DFT results

Within PBEsol, copper iron selenide (CuFe$_2$Se$_4$) [Fd-3m] is found to have a density of states N(E) averaged over approximately E$_F$ ± 0.4 eV of 0.910 states/eV per atom, a degree of spin polarisation around E$_F$ of -37.98 % and a highest spin moment of any atom of 0.536 μ_B. C2 K1 La1 O6 [Cm] ((001) biaxial strain, ε$_∥$ = +3%, ε$_⊥$ = 0) was studied in HSE06@PBE (remark: doubtful), where its computed band gap equals 7.68 eV.